Computed values

Task: estimate the r2SCAN+rVV10 result for the (110) surface of chalcopyrite CuAlSe2 [I-42d].
Answer: EA (semi-local DFT) 3.81 eV and IE (semilocal DFT) 5.34 eV

Q: What does r2SCAN+rVV10 give for trigonal In2Se3 [P-3m1, trigonal]?
A: The interlayer slip barrier per unit area is 2.61 meV/Å^2.